## Gd5Sb3 (space group P63/mcm)
GGA-PBEsol results
DOS within ~0.4 eV of E_F: 2.294 states/eV per atom
spin polarization near E_F: -74.41 %
largest single-site spin moment (m_max): 7.272 μB

## Ti5Al (space group Cmmm)
HSE results
DOS within ~0.4 eV of E_F: 0.833 states/eV per atom
Voigt–Reuss–Hill shear modulus: 65.60 GPa
Hill-averaged Young's modulus: 167.0 GPa
ν_VRH: 0.273
polycrystalline longitudinal sound velocity: 6.921 km/s
transverse sound velocity v_t of the polycrystalline aggregate: 3.866 km/s

## IrAl3 (space group P63/mmc), Ta_Ir center, doped with 5.56% tantalum
SG4 results
DOS within ~0.4 eV of E_F: 0.222 states/eV per atom

## TiCu3Al2 (space group P63/mmc)
GGA-PBEsol results
DOS within ~0.4 eV of E_F: 0.465 states/eV per atom
Voigt–Reuss–Hill shear modulus: 64.89 GPa
Hill-averaged Young's modulus: 168.4 GPa
C11: 244.4 GPa
C12: 118.4 GPa
C13: 73.52 GPa

## NbPd6Zn (space group P4/mmm)
r²SCAN results
DOS within ~0.4 eV of E_F: 0.435 states/eV per atom

## Y6GaSn2 (space group P-62m)
r²SCAN results
DOS within ~0.4 eV of E_F: 1.210 states/eV per atom

## BaGa4Al3 (space group P4/mmm), Zn_Al center (8-fold site), 1-in-12 replacement
rev-vdW-DF2 results
DOS within ~0.4 eV of E_F: 0.287 states/eV per atom

## Ti4CdAg (space group Pmmn)
HISS results
DOS within ~0.4 eV of E_F: 0.520 states/eV per atom

## PtAu2Cu4 (space group I4/mmm)
LDA results
DOS within ~0.4 eV of E_F: 0.321 states/eV per atom

## SrPt2As2 (space group P21/c), (010) surface plane, thickness t = 8.9 Å
HSE results
remark: doubtful: the cells may differ in a second way, such as a distortion that only some of them made, so their differences needn't come from the stated change
DOS within ~0.4 eV of E_F: 0.346 states/eV per atom

## Y5As3 (space group P-31m)
r²SCAN results
DOS within ~0.4 eV of E_F: 0.669 states/eV per atom

## La3SnO (space group R-3m), N_O center, 1-in-7 replacement
HSE results
DOS within ~0.4 eV of E_F: 0.701 states/eV per atom

## Hf2Zr2N3 (space group Cm), C substituting for N (site 3 of 6), 1 in 18
GGA-PBEsol results
DOS within ~0.4 eV of E_F: 0.444 states/eV per atom

## PtAu2 (space group I4/mmm), neutral Au_i center, calculated in a cell of 27 atoms
optB88-vdW results
remark: doubtful
DOS within ~0.4 eV of E_F: 0.581 states/eV per atom

## 1T-NbSe2 (space group P-3m1), Sc_Nb center, doped with 11.1% scandium
MS2 results
DOS within ~0.4 eV of E_F: 0.508 states/eV per atom

## T′-La2CuO4 (space group I4/mmm), Ta_La center, 1-in-10 replacement
HSE results
DOS within ~0.4 eV of E_F: 0.071 states/eV per atom